| compound | symmetry | case | functional | result |
|---|---|---|---|---|
| L12 Ru3Nb | - | Pb_Nb center, 1 out of 8 | r2SCAN-L | density of states within about 0.4 eV of the Fermi energy 1.154 states/eV per atom |
| Zn8Pd4Y | C2/m | Cd_Zn center (12-fold site), 1 out of 16 | r2SCAN | substitutional energy 0.46 eV |